r2SCAN predicts that TaMn2 (Fd-3m) has a R at λ = 450 nm of 58 %, a R at λ = 550 nm of 58 %, a R at λ = 633 nm of 57 % and a R at λ = 650 nm of 57 %.

r2SCAN predicts that PuNi (Cmcm) has a R at λ = 450 nm of 59 %, a R at λ = 550 nm of 57 %, a R at λ = 633 nm of 58 % and a R at λ = 650 nm of 58 %.

r2SCAN gives La2Pd4GaSb3 (P-4m2) a R at λ = 450 nm of 40 %, a R at λ = 550 nm of 47 %, a R at λ = 633 nm of 47 % and a R at λ = 650 nm of 48 %.

r2SCAN gives Y2ScZrP4 (P2/m) a R at λ = 450 nm of 40 %, a R at λ = 550 nm of 39 %, a R at λ = 633 nm of 35 % and a R at λ = 650 nm of 35 %.

r2SCAN predicts that BaAg3As2 (C2/m) has a R at λ = 450 nm of 44 %, a R at λ = 550 nm of 43 %, a R at λ = 633 nm of 40 % and a R at λ = 650 nm of 39 %.

r2SCAN gives BaPt2Zn3 (C2/m) a R at λ = 450 nm of 50 %, a R at λ = 550 nm of 56 %, a R at λ = 633 nm of 63 % and a R at λ = 650 nm of 64 %.

r2SCAN gives Y2Au3Si (Pmm2) a R at λ = 450 nm of 40 %, a R at λ = 550 nm of 52 %, a R at λ = 633 nm of 56 % and a R at λ = 650 nm of 56 %.

r2SCAN gives LaFe2C2 (Fddd) a R at λ = 450 nm of 47 %, a R at λ = 550 nm of 50 %, a R at λ = 633 nm of 51 % and a R at λ = 650 nm of 51 %.

r2SCAN gives Sc5ZrP6 (C2/m) a R at λ = 450 nm of 40 %, a R at λ = 550 nm of 42 %, a R at λ = 633 nm of 40 % and a R at λ = 650 nm of 40 %.

r2SCAN gives Y4ScIn2 (R-3m) a R at λ = 450 nm of 40 %, a R at λ = 550 nm of 48 %, a R at λ = 633 nm of 50 % and a R at λ = 650 nm of 50 %.

r2SCAN gives CaSc2Ga6 (Immm) a R at λ = 450 nm of 58 %, a R at λ = 550 nm of 56 %, a R at λ = 633 nm of 53 % and a R at λ = 650 nm of 52 %.

r2SCAN gives CrMnCo2 (P4/mmm) a R at λ = 450 nm of 57 %, a R at λ = 550 nm of 54 %, a R at λ = 633 nm of 49 % and a R at λ = 650 nm of 49 %.

r2SCAN predicts that MoP (Pnma) has a R at λ = 450 nm of 47 %, a R at λ = 550 nm of 50 %, a R at λ = 633 nm of 54 % and a R at λ = 650 nm of 55 %.

r2SCAN gives LaGa4 (I4/mmm) a R at λ = 450 nm of 62 %, a R at λ = 550 nm of 64 %, a R at λ = 633 nm of 64 % and a R at λ = 650 nm of 65 %.

r2SCAN predicts that YNi4As (Cmmm) has a R at λ = 450 nm of 48 %, a R at λ = 550 nm of 55 %, a R at λ = 633 nm of 61 % and a R at λ = 650 nm of 62 %.

r2SCAN+rVV10 gives TiH2Te2 (C2/m) a R at λ = 450 nm of 27 %, a R at λ = 550 nm of 28 %, a R at λ = 633 nm of 20 % and a R at λ = 650 nm of 20 %.

r2SCAN predicts that K3Au2 (Immm) has a R at λ = 450 nm of 25 %, a R at λ = 550 nm of 17 %, a R at λ = 633 nm of 27 % and a R at λ = 650 nm of 30 %.

r2SCAN gives MgAl5S8 (F-43m) a R at λ = 450 nm of 16 %, a R at λ = 550 nm of 12 %, a R at λ = 633 nm of 7 % and a R at λ = 650 nm of 6 %.

r2SCAN predicts that Mg5Zn2In4 (Pbam) has a R at λ = 450 nm of 83 %, a R at λ = 550 nm of 80 %, a R at λ = 633 nm of 85 % and a R at λ = 650 nm of 86 %.

r2SCAN predicts that CaScHfPt2 (I-4m2) has a R at λ = 450 nm of 38 %, a R at λ = 550 nm of 44 %, a R at λ = 633 nm of 43 % and a R at λ = 650 nm of 43 %.

r2SCAN predicts that Ag3ZnGa12 (P4/mmm) has a R at λ = 450 nm of 88 %, a R at λ = 550 nm of 88 %, a R at λ = 633 nm of 88 % and a R at λ = 650 nm of 88 %.

r2SCAN predicts that Sc2Rh3Ir3 (Pmmm) has a R at λ = 450 nm of 50 %, a R at λ = 550 nm of 74 %, a R at λ = 633 nm of 75 % and a R at λ = 650 nm of 75 %.

r2SCAN predicts that NiRhPt6 (P4/mmm) has a R at λ = 450 nm of 72 %, a R at λ = 550 nm of 75 %, a R at λ = 633 nm of 75 % and a R at λ = 650 nm of 74 %.

r2SCAN+rVV10 predicts that Ba2AlBi2 (Ibam) has a R at λ = 450 nm of 42 %, a R at λ = 550 nm of 36 %, a R at λ = 633 nm of 37 % and a R at λ = 650 nm of 37 %.